Computed values

| Formula | Space group | Functional | Remark | Result |
|---|---|---|---|---|
| orthorhombic La₃IrPd₂ | Cmmm | r2SCAN meta-GGA | - | occupation n_5d per La atom 2.1; lanthanum 5d band centre (filled states only, Fermi level at zero) -2.62 eV; occupation n_4f per La atom 0.2; lanthanum 4f band centre (filled states only, Fermi level at zero) -2.25 eV; occupation n_5d per Ir atom 8.0; iridium 5d band centre (filled states only, Fermi level at zero) -2.47 eV |
| Sr2VO4 | Pna21 | r2SCAN+U | - | C44 44.2 GPa; C55 33.4 GPa; C66 35.0 GPa |
| orthorhombic MgRh₂P | Pnma | r2SCAN meta-GGA | - | wavelength at the reflectance minimum 410 nm; minimum reflectance of the dip 35 % |
| monoclinic La₃Ag₄Si₂ | C2/m | r2SCAN meta-GGA | - | average atomic basin volume of lanthanum from Bader analysis 23.0 Å^3; average atomic basin volume of silver from Bader analysis 24.4 Å^3; average atomic basin volume of silicon from Bader analysis 25.5 Å^3 |
| cubic DyZn | Pm-3m | r2SCAN meta-GGA | - | bulk modulus K 66 GPa |
| tetragonal Ba₂Zn₃Al₅ | P-4m2 | r2SCAN meta-GGA | - | average Ba Bader charge 1.15 e; average Zn Bader charge -0.61 e; average Al Bader charge -0.10 e |
| Ag5Al3 | P1 | r2SCAN meta-GGA | - | intensity reflection coefficient at 450 nm 70 %; intensity reflection coefficient at 550 nm 71 %; intensity reflection coefficient at 633 nm 72 %; intensity reflection coefficient at 650 nm 72 % |
| Sr2TiRuO6 | I4/m | r2SCAN meta-GGA | - | occupation n_3d per Ti atom 2.1; titanium 3d band centre (filled states only, Fermi level at zero) -4.99 eV; occupation n_4d per Ru atom 5.8; ruthenium 4d band centre (filled states only, Fermi level at zero) -4.37 eV; occupation n_2p per O atom 5.0; oxygen 2p band centre (filled states only, Fermi level at zero) -4.31 eV |
| monoclinic YCrOTe₂ | C2/m | r2SCAN meta-GGA | - | electric field gradient Vzz at Y 10.5 ×10²¹ V/m²; (Vxx − Vyy)/Vzz at the Y site 0.29; electric field gradient Vzz at O 3.14 ×10²¹ V/m²; (Vxx − Vyy)/Vzz at the O site 0.29; size of the O NMR quadrupolar coupling CQ 1.94 MHz; highest-frequency O NQR line 0.574 MHz |
| tetragonal AgAuIn | P4/nmm | r2SCAN meta-GGA | - | occupation n_4d per Ag atom 9.8; silver 4d band centre (filled states only, Fermi level at zero) -5.02 eV; occupation n_5d per Au atom 9.7; gold 5d band centre (filled states only, Fermi level at zero) -4.70 eV; occupation n_5s per In atom 1.4; indium 5s band centre (filled states only, Fermi level at zero) -5.63 eV |
| tetragonal La₂Ir₃PtSi₄ | P-4m2 | r2SCAN meta-GGA | - | average atomic basin volume of lanthanum from Bader analysis 19.4 Å^3; average atomic basin volume of iridium from Bader analysis 23.1 Å^3; average atomic basin volume of platinum from Bader analysis 21.5 Å^3; average atomic basin volume of silicon from Bader analysis 12.0 Å^3 |
| triclinic V₂Br₃Cl₃ | P1 | r2SCAN+U+rVV10 | - | calculated electronic band gap 1.49 eV |
| monoclinic Sm₂AlGe₆ | C2/m | r2SCAN meta-GGA | metallic, and in good metals electrons carry most of the heat | electronic thermal conductivity from the Wiedemann–Franz law at 300 K 17 W/(m·K); ratio of bulk modulus to shear modulus 1.78; longitudinal speed of sound 4.58 km/s; transverse acoustic velocity 2.59 km/s; average elastic wave velocity vm 2.89 km/s; T_Debye 313 K; minimum phonon thermal conductivity 0.72 W/(m·K) |
| orthorhombic CdP₃ | Pmmn | r2SCAN meta-GGA | - | occupation n_4d per Cd atom 10; cadmium 4d band centre (filled states only, Fermi level at zero) -9.11 eV; occupation n_3p per P atom 3.6; phosphorus 3p band centre (filled states only, Fermi level at zero) -4.37 eV |
| cubic V₆AuSn | Pm-3 | r2SCAN meta-GGA | - | occupation n_3d per V atom 4.0; vanadium 3d band centre (filled states only, Fermi level at zero) -1.40 eV; occupation n_5d per Au atom 9.4; gold 5d band centre (filled states only, Fermi level at zero) -5.62 eV; occupation n_5s per Sn atom 1.3; tin 5s band centre (filled states only, Fermi level at zero) -8.65 eV |
| tetragonal Nb₅Fe₄P₄ | I4/m | r2SCAN meta-GGA | - | Fermi-level DOS projected onto Nb 4d orbitals (per eV per Nb atom) 0.49; Fermi-level DOS projected onto Fe 3d orbitals (per eV per Fe atom) 0.80; Fermi-level DOS projected onto P 3p orbitals (per eV per P atom) 0.058 |
| rhombohedral ScAlF₆ | R-3 | r2SCAN meta-GGA | - | ratio of bulk modulus to shear modulus 0.55; longitudinal speed of sound 4.96 km/s; transverse acoustic velocity 3.62 km/s; average elastic wave velocity vm 3.91 km/s; T_Debye 494 K; minimum phonon thermal conductivity 1.2 W/(m·K) |
| Hf3O | P6322 | r2SCAN meta-GGA | - | L* value 74; color coordinate a* 2; b* coordinate in CIELAB colour space -4; colour coordinate C* (CIELAB) 4 |
| monoclinic BaZn₃Ge₂ | C2/m | r2SCAN meta-GGA | - | Re εr at 633 nm wavelength 8.5; imaginary part of the relative permittivity at 633 nm 24 |
| tetragonal LiMnF₄ | I4₁md | r2SCAN+U | - | E above hull 0.0 meV/atom; crystal density 3.43 g/cm3 |
| hexagonal Ca₃ZnGa₃Ge₂ | P-62m | r2SCAN meta-GGA | - | V/N 20.8 Å3/atom |
| hexagonal Y₂Mn₁₂P₇ | P-6 | r2SCAN meta-GGA | - | Fermi-level DOS projected onto Y 4d orbitals (per eV per Y atom) 0.48; Fermi-level DOS projected onto Mn 3d orbitals (per eV per Mn atom) 0.68; Fermi-level DOS projected onto P 3p orbitals (per eV per P atom) 0.10 |
| tetragonal KVNiAs₂ | I-4m2 | r2SCAN meta-GGA | - | average electron effective mass 1.60 mₑ |
| Zr6CI14 | Cmce | r2SCAN+rVV10 | - | E above hull 0.0 meV/atom; cohesive energy 4.19 eV atom⁻¹; crystal density 5.33 g/cm3; ΔEf with SOC -1.131 eV atom⁻¹ |
| hexagonal Ta₇Fe₆B₈ | P6/m | r2SCAN meta-GGA | - | average Ta Bader charge 1.39 e; average Fe Bader charge -0.25 e; average B Bader charge -1.03 e |
| orthorhombic Nb₂Ru₅Ir | Pbam | r2SCAN meta-GGA | - | volume-normalised absorption cross-section of a small spherical particle in water over 400–700 nm 6.9 μm²/μm³; volume-normalised absorption cross-section of a small spherical particle in water over 700–1350 nm 3.7 μm²/μm³ |
| rhombohedral KPt₂Se₃ | R-3m | r2SCAN+rVV10 | - | average K Bader charge 0.82 e; average Pt Bader charge -0.01 e; average Se Bader charge -0.27 e |
| hexagonal HoCuAl | P-62m | r2SCAN meta-GGA | - | electric field gradient Vzz at Al 0.62 ×10²¹ V/m²; (Vxx − Vyy)/Vzz at the Al site 0.02; size of the Al NMR quadrupolar coupling CQ 2.19 MHz; highest-frequency Al NQR line 0.657 MHz |
| CaAu2Zn | R-3m | r2SCAN meta-GGA | - | formation energy -0.59 eV atom⁻¹ |
| GeB2S4 | Cccm | HSE06 hybrid DFT | - | calculated Eg (direct) 2.78 eV; calculated band gap with SOC 2.53 eV |
| tetragonal Ba₂PdO₄ | I4/mmm | r2SCAN meta-GGA | - | formation energy -1.98 eV atom⁻¹ |
| tetragonal HfZr₂In | P4/mmm | r2SCAN meta-GGA | - | formation energy -0.26 eV atom⁻¹ |